Simulation summary

Calculations on Fe diffusion along the Σ9 (221)[1-10] symmetric tilt grain boundary in fcc Cu with RPBE (remark: the same calculation in r2SCAN missed its lab check) yield an energy of substitutional Fe above the most favourable Fe configuration there of 0.00 eV, an energy of the Fe–vacancy complex on Cu sites above the most stable Fe configuration there of 0.57 eV and an energy of the Fe interstitial/interstitialcy relative to the lowest-energy Fe configuration there of 0.90 eV.